Q: What does r2SCAN+D3(BJ) give for tetragonal Sc$_4$ZrCu$_5$ (P4/mmm)?
A: The density of states within about 0.4 eV of the Fermi level is 0.814 states/eV per atom.

Task: estimate the LAK result for Ni8Zn3Hg3Ge2 (Amm2).
Answer: density of states within about 0.4 eV of the Fermi level 0.567 states/eV per atom

Task: estimate the HISS result for V substituting for Mo in Mo3Zn (Pm-3n) (1 in 24).
Answer: density of states within about 0.4 eV of the Fermi level 0.511 states/eV per atom

Task: estimate the r²SCAN result for an orthorhombic Ba$_6$PdAg$_5$(010) slab (Cmmm) (16.7 Å film).
Answer: density of states within about 0.2 eV of the Fermi level 0.898 states/eV per atom